[LDA] monoclinic Mg2ZnO3 (space group #11): mean electron mass = 0.32 electron masses